La3FeSb [P4mm]
functional: AM05
volume: 27.7 Å3/atom

CoPt8 [I4/mmm], at 10 GPa
functional: HSE06
volume: 14.4 Å3/atom